First-principles data

Calculations on K$_{2}$CuMnS$_{4}$ (space group #70) with r2SCAN yield an electric field gradient V$_{zz}$ at K of 0.63 ×10²¹ V/m², a K quadrupolar asymmetry parameter η$_{Q}$ of 0.78, a magnitude of the K quadrupole coupling constant of 0.914 MHz, a maximum potassium nuclear quadrupole resonance (NQR) frequency of 0.501 MHz, an electric field gradient V$_{zz}$ at Cu of -0.54 ×10²¹ V/m² and a Cu quadrupolar asymmetry parameter η$_{Q}$ of 0.74.